{"formula": "millerite-type nickel selenide", "xc": "DFT (r2SCAN)", "formation energy [eV/atom]": -0.34, "observed": "NiSe (phase not stated): formation enthalpy = -14.7 kcal/mol (precipitated)"}
{"formula": "MoCl4 (molybdenum tetrachloride)", "sg": "P2/c", "case": "double counting: following, kelvin: 600", "xc": "PBEsol+DMFT at 600 K", "magnetic ions' share of the states at the poorer edge of that gap [%]": 0.0}